{"compound": "Ca₅Pb₄Al", "space_group": "#123", "method": "DFT-PBEsol", "C33 [GPa]": 50.58, "C44 [GPa]": 22.95, "Poisson's ratio (Hill)": 0.310, "longitudinal wave velocity of the polycrystalline aggregate [km s⁻¹]": 3.127, "polycrystalline transverse sound velocity [km s⁻¹]": 1.641, "Debye temperature derived from elastic moduli [K]": 179.9}
{"compound": "Zr₃TiBi₄", "space_group": "#156", "method": "hybrid DFT (HSE06)", "C33 [GPa]": 127.5, "C44 [GPa]": 84.70, "Poisson's ratio (Hill)": 0.311, "longitudinal wave velocity of the polycrystalline aggregate [km s⁻¹]": 3.895, "polycrystalline transverse sound velocity [km s⁻¹]": 2.041, "Debye temperature derived from elastic moduli [K]": 231.0}
{"compound": "Cr₄Al", "space_group": "#87", "method": "DFT-PBEsol", "C33 [GPa]": 423.2, "C44 [GPa]": 124.5, "Poisson's ratio (Hill)": 0.271, "longitudinal wave velocity of the polycrystalline aggregate [km s⁻¹]": 7.785, "polycrystalline transverse sound velocity [km s⁻¹]": 4.361, "Debye temperature derived from elastic moduli [K]": 637.4}
{"compound": "Ta₂Co₅NiAl₄", "space_group": "#139", "method": "DFT-PBEsol", "C33 [GPa]": 319.7, "C44 [GPa]": 136.8, "Poisson's ratio (Hill)": 0.278, "longitudinal wave velocity of the polycrystalline aggregate [km s⁻¹]": 6.106, "polycrystalline transverse sound velocity [km s⁻¹]": 3.384, "Debye temperature derived from elastic moduli [K]": 488.7}